Calculated properties

monoclinic BiSn5Mg6 [C2/m, #12] | HSE | density of states within about 0.4 eV of the Fermi level 0.357 states/eV per atom
rhombohedral Sc2PBi [R-3m, #166], La_Sc, 1 in 14 | HSE | density of states within about 0.4 eV of the Fermi level 0.245 states/eV per atom
trigonal Ge7SiC4 [P3m1, #156], neutral Si_Ge (site 5 of 7), 36-atom cell | r²SCAN | density of states within about 0.4 eV of the Fermi level 0.173 states/eV per atom
β-Nb2C [P-31m, #162], La_Nb, 16.7% La | HISS | density of states within about 0.4 eV of the Fermi level 0.399 states/eV per atom